formula  functional  remark  formation energy referenced to gas-phase HCl, SiH₄ and H₂ [eV]
SiCl3 adsorbed on Si-terminated Mo3Si(110)  rev-vdW-DF2  this method missed its lab check  -3.73